* ZnCu3 (#47): DFT-PBE density of states within about 0.2 eV of the Fermi level 0.298 states/eV per atom, mean Fermi velocity 9.516 10⁵ m/s